one-shot HSE06 on r2SCAN+rVV10 orbitals and geometries run on m-HfO2 (110) slab in vacuum (P21/c, 8 cation layers), at -3% biaxial strain, bare (remark: this method missed its lab check; the k-mesh can miss a band edge) finished: E_vac − E_VBM(bulk) averaged over both surfaces = 7.19 eV
one-shot HSE06 on r2SCAN+rVV10 orbitals and geometries run on Pca2_1 Hf0.5Zr0.5O2 (111) slab in vacuum (5 cation layers), polar axis c, Hf and Zr in alternate planes, at -1.5% biaxial strain, bare (remark: this method missed its lab check; the k-mesh can miss a band edge) finished: ionization energy from the bulk VBM at the positive polar surface = 7.06 eV, bulk-referenced ionization potential of the negatively polarized surface = 9.22 eV
r2SCAN+rVV10 run on substrate-free ZrO2 film 6 cation layers thick, cut parallel to the (100) plane of the antipolar Pbca crystal, indexed on a 10.1 × 5.3 × 5.1 Å cell, with 2 × (O added as a peroxide) on each face per 27 Å² cell (remark: not checked against measurements; the k-mesh can miss a band edge) finished: average ionization potential of the two surfaces = 7.96 eV, electron affinity averaged over both surfaces = 5.03 eV, calculated E_gap (counting any surface states) = 2.9 eV